DFT results

| formula | case | method | remark | average ion-clamped dielectric constant ε∞ |
|---|---|---|---|---|
| vanadium and nitrogen co-doped monoclinic ZrO₂ (P21/c) with cation-site and anion-site dopant fractions of 12.5% and 6.25% respectively | relaxed lattice parameters and positions (zero stress), one Zr₂₈V₄O₆₀N₄ SQS, no configurational averaging | HSE06 | not checked against measurements | 4.76 |